DFT results

HSE06 ΔSCF on r2SCAN geometries gives a Ga atom (neighbours O at 1.85, 1.87 and 1.87 Å; H at 1.60 Å; nearest metal Ga at 3.08 Å; 1.6 Å from the defect) at an O vacancy holding two H (charge 0; as two H on metals; the missing O was bonded to 3 Ga; nearest metals Ga at 1.7 Å, Ga at 2.1 Å, Ga at 2.9 Å, Ga at 3.2 Å and Ga at 3.5 Å) in Ga2O3 in the amorphous state (remark: not checked against measurements; a learned potential made the glass) a core-electron binding energy shift ΔCEBE of Ga 2p from the Ga mean in the defect-free film of 0.43 eV. HSE06 ΔSCF on r2SCAN geometries gives a Ga atom (neighbours O at 1.83, 1.84 and 1.93 Å; H at 1.55 Å; nearest metal Zn at 2.97 Å; 1.55 Å from the defect) at an O vacancy holding one H (charge -1; as H on metal; the missing O was bonded to 3 Ga; nearest metals Ga at 1.6 Å, Ga at 2.1 Å, Ga at 2.2 Å, Zn at 3.2 Å and Ga at 3.6 Å) in Ga-Zn-O in the amorphous phase (Ga:Zn at. ratio 5:1) (remark: not checked against measurements; a learned potential made the glass; metals trap two of the electrons; without the cell's charged background, about 0.2 eV higher per unit of positive charge) a core-electron binding energy shift ΔCEBE of Ga 2p from the Ga mean in the defect-free film of -0.50 eV. HSE06 ΔSCF predicts that a Ga atom (bonded to 4 N at 1.95 to 1.97 Å; 3.5 Å from the defect's centre; 3.9 Å into the Al0.25Ga0.75N from the interface at the N face (000-1) of Al0.25Ga0.75N) at interstitial H (charge +1; 5.1 Å into the Al0.25Ga0.75N from the interface at the N face (000-1) of Al0.25Ga0.75N) in a stack of SiO2 on the polar faces of Al0.25Ga0.75N (remark: atoms' shifts narrowly missed their lab check; one small model of the interface) has a ΔEB(Ga 2p) with respect to the mean EB inside the Al0.25Ga0.75N without the defect of 0.39 eV. HSE06 ΔSCF on r2SCAN geometries gives Os on the Ga site (Os(Ga)) in cubic GaAs (charge +1, atom: Ga with 4 As at 2.44 to 2.50 Å, 4.0 Å from the defect) (remark: such values missed their lab check, which had only other elements; one k-point can split like atoms by about 0.3 eV) a Ga 2p core-level shift relative to the perfect crystal of 0.17 eV. r2SCAN ΔSCF gives a Ga atom (neighbours O at 1.84, 1.89 and 1.91 Å; H at 1.55 Å; nearest metal Zn at 2.95 Å; 1.55 Å from the defect) at an O vacancy holding one H (charge +1; as H on metal; the missing O was bonded to 1 In and 2 Ga; nearest metals Ga at 1.8 Å, Ga at 2.2 Å, In at 3.3 Å, In at 3.4 Å and Ga at 3.5 Å) in amorphous phase of In-Ga-Zn-O with 1:2:1 cation stoichiometry (remark: not checked against measurements; a learned potential made the glass; without the cell's charged background, about 0.2 eV higher per unit of positive charge) a core-electron binding energy shift ΔCEBE of Ga 2p from the Ga mean in the defect-free film of -0.12 eV. HSE06 ΔSCF on r2SCAN geometries gives a Ga atom (neighbours O at 1.85, 1.86, 1.86, 2.04 and 2.15 Å; nearest metal Ga at 2.94 Å; 2.53 Å from the defect) at interstitial H (charge +1; as a hydroxyl; nearest metals Ga at 2.5 Å, In at 2.6 Å, In at 2.9 Å, Ga at 3.1 Å and Ga at 3.2 Å) in amorphous In-Ga oxide (In:Ga = 1:1) (remark: not checked against measurements; a learned potential made the glass; without the cell's charged background, about 0.2 eV higher per unit of positive charge) a core-electron binding energy shift ΔCEBE of Ga 2p from the Ga mean in the defect-free film of 0.00 eV. HSE06 ΔSCF on r2SCAN geometries predicts that a Ga atom (with a share of the trapped electrons; neighbours O at 1.85, 1.90 and 2.00 Å; nearest metal In at 2.61 Å; 2.61 Å from the defect) at interstitial H (charge -1; as a hydroxyl; nearest metals Ga at 2.3 Å, Ga at 2.4 Å, Ga at 2.6 Å, Ga at 2.7 Å and Ga at 2.8 Å) in amorphous In-Ga-Zn oxide (In:Ga:Zn = 1:4:1) (remark: not checked against measurements; a learned potential made the glass; metals trap two of the electrons, and in HSE06 such forms are almost never as stable as charge +1; includes a lasting rearrangement of the glass; without the cell's charged background, about 0.2 eV higher per unit of positive charge) has a core-electron binding energy shift ΔCEBE of Ga 2p from the Ga mean in the defect-free film of -0.47 eV. HSE06 ΔSCF on r2SCAN geometries predicts that a Ga atom (neighbours O at 1.87, 1.96, 1.97, 1.98 and 2.05 Å; nearest metal In at 3.04 Å; 3.98 Å from the defect) at an O vacancy (charge +2; the missing O was bonded to 4 In; nearest metals In at 2.0 Å, In at 2.3 Å, In at 2.3 Å, In at 2.4 Å and Ga at 3.8 Å) in amorphous phase of In-Ga-Zn-O with 2:3:1 cation stoichiometry (remark: not checked against measurements; a learned potential made the glass; includes a lasting rearrangement of the glass; without the cell's charged background, about 0.2 eV higher per unit of positive charge) has a core-electron binding energy shift ΔCEBE of Ga 2p from the Ga mean in the defect-free film of 0.38 eV.